Task: estimate the G0W0+BSE result for hexagonal ClMg2N [P63/mmc].
Answer: index of refraction at 589 nm (excitons included) 2.184

Q: What does G0W0+BSE give for rhombohedral Al3Cd2InO8 [R-3m] (keeping the Zn2InAl3O8 lattice)?
A: The index of refraction at 589 nm (excitons included) is 1.873.

Task: estimate the HSE06+BSE result for rhombohedral H3LiMg [R3c].
Answer: index of refraction at 589 nm (excitons included) 2.217

Task: estimate the HSE06+BSE result for triclinic AlCdGa3O8Zn [P-1].
Answer: index of refraction at 589 nm (excitons included) 2.017

Q: What does HSE06+BSE give for MgZn4S5 [I-4]?
A: The index of refraction at 589 nm (excitons included) is 2.468.

Q: What does G0W0+BSE give for tetragonal CGa4O4 [I-4]?
A: The index of refraction at 589 nm (excitons included) is 2.025.

Q: What does HSE06+BSE give for pyrite-type N2Si (-2% uniaxial strain parallel to [111])?
A: The index of refraction at 589 nm (excitons included) is 2.314.

Q: What does HSE06+BSE give for trigonal Ba3HfO9Zr2 [P-3m1]?
A: The index of refraction at 589 nm (excitons included) is 2.209.

Task: estimate the HSE06+BSE result for tetragonal CdK2S4Sn [I-42m] (at p = 6 GPa).
Answer: index of refraction at 589 nm (excitons included) 2.543

Task: estimate the HSE06+BSE result for tetragonal GeLaNaO4 [P4/nmm].
Answer: index of refraction at 589 nm (excitons included) 1.999

Q: What does HSE06+BSE give for orthorhombic LiNOZr [Pmmn]?
A: The index of refraction at 589 nm (excitons included) is 2.609.

Q: What does HSE06+BSE give for rhombohedral Al4MgO8Zn [R3m]?
A: The index of refraction at 589 nm (excitons included) is 1.778.